Simulation summary

Q: What does RPA+rSE@PBEsol//r2SCAN+rVV10 give for HCl on am-HfO2 with a surface OH concentration of 6.7×10¹⁴ cm⁻² (non-dissociative adsorption, θ = 0.84 nm⁻²) (remark: not checked against measurements; one small patch, and a learned potential made the glass; at best metastable, as a reacted form is lower in r2SCAN+rVV10)?
A: The adsorption energy (negative if bound) is -0.44 eV.

Q: What does PBEsol on rescaled r2SCAN geometries give for a free-standing (111) slab, 0.43 nm thick, of Ir-Al compound IrAl (#221) (5 atomic layers, symmetric Al termination) (remark: this method missed its lab check on elements' work functions)?
A: The work function is 4.65 eV.

Q: What does DFT (r2SCAN) give for a Hf_C center in 3C-silicon carbide (charge-neutral defect, Hf relaxed from the lattice site to an interstitial-like position next to a vacancy)?
A: The displacement of Hf from the lattice site is 1.05 Å.

Task: estimate the PBEsol ΔSCF on r2SCAN+rVV10 geometries result for a C atom (bonded to H, 2 C and Ru; one of 4 alike) of intact adsorbed Ru(EtCp)2 on pristine molybdenum (110) substrate (adsorbed at a surface density of 0.89 × 10¹⁴ per cm²) (remark: its lab check passed, but had no case like this; partly dissociated, with a bond stretched by over 18%).
Answer: core-level C 1s binding energy (from the Fermi level, calibrated to one measured line) 284.51 eV

Task: estimate the HSE06 on r2SCAN+rVV10 geometries result for wurtzite-structure Al0.75Sc0.25N containing 2.08 at.% calcium and 2.08 at.% hafnium relative to total cations (unstressed, disorder represented by a single Al34Sc12HfCaN48 quasirandom cell) (remark: this method missed its lab check).
Answer: calculated band gap (counting any defect levels) 4.7 eV

Task: estimate the ωB97X-D3(BJ) result for the transition state of the gas-phase ligand exchange BCl3 + AlH(CH3)2 → BHCl2 + Al(CH3)2Cl (singlet path, step 2 of 2).
Answer: B-Cl distance (bond that the reaction breaks) 2.64 Å, B-Cl Mayer bond order (bond that the reaction breaks) 0.22, Al-H distance (bond that the reaction breaks) 2.02 Å, Al-H Mayer bond order (bond that the reaction breaks) 0.17, B-H distance (bond that the reaction forms) 1.21 Å and B-H Mayer bond order (bond that the reaction forms) 0.79

Q: What does DFT (r2SCAN) give for F adsorbed on fluorite-type CoSi2(110) (one atom per surface cell) (surface cell area 120 Å²) (remark: not checked against measurements; the bare face reconstructs in this cell)?
A: The fraction of reflected electrons that keep their in-plane wavevector is 0.64 and the fraction of electrons reflected into another band is 0.37.

Task: estimate the r2SCAN+rVV10 result for the band of the Si-O stretch of OH bonded to Si (mixed with the motion of the slab's own bonds; the lower in wavenumber of 2 such; 5 modes per cell) on α-quartz SiO2(10-10) with 7.6 vicinal silanols per nm² (1.3 nm² cell) (remark: not checked against measurements).
Answer: infrared intensity (per cell, field normal to the surface) 26 km/mol

Task: estimate the RPBE on r2SCAN+rVV10 geometries result for one Cs atom on free-standing pristine monolayer GaS (remark: not checked against measurements).
Answer: barrier to pass through the sheet from where it lands 5.79 eV

Task: estimate the ωB97M-V//ωB97X-D3(BJ) result for gaseous TeMe(SMe) (name: (methanethiolato)(methyl)tellurium).
Answer: Te 5p share of the orbital emptied by vertical ionization 91 % and root-mean-square radius of the orbital emptied by vertical ionization 1.7 Å

Task: estimate the transition-state theory on ωB97M(2)//PBE0-D3(BJ) result for the gas-phase reaction Si2Cl6 + HF → SiFCl3 + SiHCl3 (remark: not checked against measurements; the barrier from the reactants' complex may be much higher).
Answer: log10 of the rate per molecule in s⁻¹ under 100 Pa of the co-reactant (200 °C) -17.0, log10 of the rate per molecule in s⁻¹ under 100 Pa of the co-reactant (300 °C) -13.5 and log10 of the rate per molecule in s⁻¹ under 100 Pa of the co-reactant (400 °C) -11.0

Task: estimate the DFT-PBEsol result for wurtzite GaN co-doped with Be on 4.17% of cation sites and O on 4.17% of anion sites (unstressed, disorder represented by a single Ga46Be2N46O2 quasirandom cell) (remark: not checked against measurements).
Answer: electromechanical coupling kt² 1.6 %

Task: estimate the transition-state theory on r2SCAN+rVV10 result for one NH3 molecule in hydrogen-containing amorphous carbon (36 at.% H, cell formula C96H54) (bottleneck site of one cell, centred 1.48 Å from the nearest atom of the original gas-free glass, encircled by 26 C ring atoms, nearest contact nitrogen to hydrogen at 1.78 Å) (remark: not checked against measurements; the glass is a bond-switching model; may hold only below about 10^4 Pa; for the intact gas, which may also react with the glass; uncertain by an order of magnitude or more; a real film may be far more permeable).
Answer: log10 of the permeability in mol/(m s Pa) (that cell's, dilute gas, 25 °C) -58.2

Q: What does transition-state theory on rev-vdW-DF2//r2SCAN+rVV10 give for the reaction SiH3CH3(g) → SiH2CH3* + H* (dissociative adsorption; SiH2CH3 goes to the Ge atom and H to the Si atom) at two neighbouring rebonded atoms at a step's foot (bare Si and bare Ge) on otherwise H-covered Si(001)-2×1 with rebonded SB steps (4.73 nm² cell) (remark: r2SCAN+rVV10 missed its lab check on barriers)?
A: The log10 of the rate of crossing the barrier in s⁻¹ (from the gas at 1 Torr, per free site, 600 °C) is 4.5, the log10 of the rate of crossing the barrier in s⁻¹ (from the gas at 1 Torr, per free site, 800 °C) is 4.1, the log10 of the rate of crossing the barrier in s⁻¹ (from the gas at 1 Torr, per free site, 1000 °C) is 3.9, the log10 of the rate constant of crossing the barrier in s⁻¹ (from the adsorbed state, 400 °C) is 10.6, the log10 of the rate constant of crossing the barrier in s⁻¹ (from the adsorbed state, 600 °C) is 11.0 and the log10 of the rate constant of crossing the barrier in s⁻¹ (from the adsorbed state, 800 °C) is 11.2.

Task: estimate the transition-state theory on rev-vdW-DF2//r2SCAN+rVV10 result for the reaction [C2H5O]* + MoCl5 → Cl* + [C2H5O]MoCl4 at a full inhibitor layer of ethanol (bound by EtOH + OH* → C2H5O* + H2O; 5.6 per nm²), less one molecule per cell, on Cu2O(100) with 5.6 bridging OH per nm² (a model of copper's native oxide) (1.43 nm² cell, gas at 10 Pa) (remark: not checked against measurements; from a constrained structure, not a true saddle; in the adsorbed product the ligand only bridges to the surface; other bonds change too; with estimated vibrations).
Answer: log10 of the reverse rate constant in s⁻¹ (400 °C) 6.8

Task: estimate the binary-encounter-Bethe (BEB) theory on Hartree-Fock orbitals with an ωB97M-V threshold result for gaseous ZrCl3(OCH2CF3) (name: trichloro(2,2,2-trifluoroethoxo)zirconium) (remark: not checked against measurements; Hartree-Fock's electronic state may differ from DFT's).
Answer: total electron-impact ionization cross section at 12 eV 0.0336 Å², total electron-impact ionization cross section at 15 eV 1.18 Å², total electron-impact ionization cross section at 20 eV 4.89 Å², total electron-impact ionization cross section at 30 eV 11.0 Å², total electron-impact ionization cross section at 50 eV 16.9 Å² and total electron-impact ionization cross section at 70 eV 18.8 Å²